At the r2SCAN+rVV10 level, SrPtNiGa$_2$ [P4/nmm] shows a DOS within ~0.4 eV of E$_F$ of 0.493 states/eV per atom.

At the HSE level, tin incorporated on the antimony sublattice (Sn$_\text{Sb}$) in FrPbSb [C2/m] (1 in 12) shows a DOS within ~0.4 eV of E$_F$ of 0.169 states/eV per atom.